{"compound": "sodium iron hafnium telluride NaFeHfTe₄", "space_group": "Cm, monoclinic", "method": "r2SCAN", "remark": "doubtful", "calculated density [g cm⁻³]": 6.339, "avg. NN distance rNN [Å]": 2.797, "a-axis length [Å]": 16.37, "lattice parameter b [Å]": 3.933, "c [Å]": 6.643, "conventional unit-cell parameter β [°]": 109.9}
{"compound": "Er-Zr-Bi compound ErZrBi", "space_group": "P4/nmm, tetragonal", "system": "under 4.5 GPa pressure", "method": "r2SCAN", "net magnetization [μ_B/atom]": 0.9}
{"compound": "Co-Pd compound Co₇Pd", "space_group": "P6̄m2, hexagonal", "system": "biaxially strained by +0.5% in the (101̄0) plane", "method": "PBEsol+DMFT", "largest long-lived d-shell local moment in the paramagnetic state [Bohr magnetons]": 0.909, "largest instantaneous d-shell magnetic moment [Bohr magnetons]": 1.660, "quasiparticle mass renormalization": 2.376}
{"compound": "Ag12Al5In", "space_group": "P-62m", "method": "r2SCAN+SOC", "DOS within ~0.4 eV of EF [states/eV per atom]": 0.260}
{"compound": "Mn-Cu compound MnCu₃", "space_group": "Pm3̄m, cubic", "method": "PBEsol", "remark": "not the ground state", "V/N [Å3/atom]": 12}
{"compound": "Cd₆SSeTe₄", "space_group": "Cm, monoclinic", "method": "LDA", "mh* (harmonic average over directions) [m0]": 0.228}
{"compound": "Ta-W-Cu compound TaW₃Cu₂", "space_group": "Cmmm, orthorhombic", "system": "uniaxially strained by -1.5% along [010]", "method": "HSE06", "calculated band gap Eg [eV]": 0.0}
{"compound": "Cr-Co compound Cr₃Co", "space_group": "Pm3̄n, cubic", "method": "PBEsol", "remark": "without LO-TO splitting", "ω_max(Γ) [cm-1]": 296}
{"compound": "cobalt boride CoB", "space_group": "Pnma, orthorhombic", "method": "PBEsol", "power reflection coefficient at 589 nm [%]": 61.87, "refractive index at a wavelength of 589 nm": 2.879, "refractive index at a wavelength of 193 nm": 2.130}
{"compound": "Ti3Ru2Fe", "space_group": "P4/mmm", "method": "r2SCAN", "a-axis length [Å]": 3.033, "c [Å]": 9.080, "calculated density [g cm⁻³]": 7.983, "avg. NN distance rNN [Å]": 2.616, "smallest first-neighbour distance of ruthenium [Å]": 2.639, "longest Ru bond length in the first coordination shell [Å]": 2.644}
{"compound": "ZrICl", "space_group": "P1̄, triclinic", "method": "HSE06+D3", "energy per atom referenced to the C2/m atomic arrangement [meV/atom]": 11.69}
{"compound": "iridium cobalt silicide Ir₆CoSi₇", "space_group": "P4/mmm, tetragonal", "method": "PBEsol", "E_form [eV per atom]": -0.4}
{"compound": "indium mercury telluride In₄HgTe₃", "space_group": "Pmmm, orthorhombic", "method": "LDA", "DOS within ~0.4 eV of EF [states/eV per atom]": 0.434}
{"compound": "SiCl₄", "space_group": "I4̄3m, cubic", "method": "LDA", "V/N [Å3/atom]": 29}
{"compound": "K2MgZrSe3S", "space_group": "C2/m", "system": "C2/m order with 44% unlike pairs", "method": "LDA", "remark": "doubtful: it includes the strain energy of another functional's geometry", "E_form [eV per atom]": -1.5}
{"compound": "NiAu2InBi", "space_group": "P3m1", "method": "HSE06", "calculated band gap Eg [eV]": 0.0}
{"compound": "Cd₃MgS₃Te", "space_group": "P3m1, trigonal", "method": "HSE06", "calculated minimum direct band gap [eV]": 0.870}
{"compound": "YSc4GaN6", "space_group": "P2/m", "method": "PBEsol", "V/N [Å3/atom]": 11}
{"compound": "B11 AuTi", "space_group": "P4/nmm, tetragonal", "method": "WC", "DOS within ~0.2 eV of EF [states/eV per atom]": 0.539, "Fermi velocity averaged over the Fermi surface [10⁵ m/s]": 4.167}
{"compound": "La-Cu-Al compound LaCuAl", "space_group": "P6̄m2, hexagonal", "system": "same cell size and shape as LaPdAl", "method": "r2SCAN", "avg. NN distance rNN [Å]": 2.818, "average nearest-neighbor distance at the 3-coordinate Cu site [Å]": 2.577}
{"compound": "Co₄RuMnSc₂C₂", "space_group": "I4/mmm, tetragonal", "method": "PBEsol+DMFT", "calculated band gap Eg [eV]": 0.0}
{"compound": "silver copper selenide Ag₃CuSe₂", "space_group": "R32, rhombohedral", "system": "-1.5% biaxial (112̄0) strain at constant perpendicular cell length", "method": "LDA", "DOS within ~0.2 eV of EF [states/eV per atom]": 0.046, "strain energy [meV/atom]": 5.800, "mean in-plane stress (negative in compression) [GPa]": -3.313}
{"compound": "Pt-Au compound PtAu₅", "space_group": "P6̄2m, hexagonal", "system": "-3% [11̄00] uniaxial strain, lateral dimensions fixed", "method": "PBEsol", "remark": "doubtful", "strain energy [meV/atom]": 14.63}
{"compound": "La2YBiO4Te2", "space_group": "Amm2", "system": "-3% uniaxial strain along [010], other dimensions held", "method": "rSCAN", "calculated minimum direct band gap [eV]": 1.696}
{"compound": "Sc₂PSbO₈", "space_group": "Cmmm, orthorhombic", "method": "SevenNet-0 (machine-learned potential)", "bulk modulus B0 [GPa]": 180}
{"compound": "bismuth niobium oxide BiNbO₄", "space_group": "Cmc2₁, orthorhombic", "lab value": "BiNbO4 (phase not stated): band gap = 2.6 eV", "method": "r2SCAN", "calculated band gap Eg [eV]": 2.7}
{"compound": "Zr2TiBi", "space_group": "Cmcm", "system": "-0.75% uniaxial strain along [001]", "method": "PET-OMat-S (machine-learned potential)", "remark": "doubtful: it relaxed to a cell whose proportions differ from the given one's by over 8%", "V/N [Å3/atom]": 23}
{"compound": "NaAg3HfS4", "space_group": "Ima2", "method": "PBEsol", "V/N [Å3/atom]": 24}
{"compound": "MgAg₂SiO₄", "space_group": "I4̄, tetragonal", "system": "under 4 GPa pressure", "method": "optB88-vdW", "remark": "doubtful", "mh* (harmonic average over directions) [m0]": 2.407}
{"compound": "bismuth iron oxide BiFeO₃", "space_group": "P4mm, tetragonal", "lab value": "BiFeO3 (R3c): ordered moment = 3.8 μB (for Fe, approximate)", "method": "HSE06", "largest on-site spin moment [Bohr magnetons]": 4.083, "median of the energy distribution of optical transitions [eV]": 7.196}
{"compound": "Cu-Ag compound Cu₇Ag", "space_group": "Fm3̄m, cubic", "method": "LAK", "remark": "doubtful: it includes the strain energy of another functional's geometry", "E_form [eV per atom]": 0.1}
{"compound": "manganese nitride Mn₄N", "space_group": "Pm3̄m, cubic", "system": "biaxially strained by -1.5% in the (110) plane", "lab value": "unstrained Mn4N (Pm-3m): saturation moment per atom = 0.2 μB", "method": "HSE06", "net magnetization [μ_B/atom]": 2.6}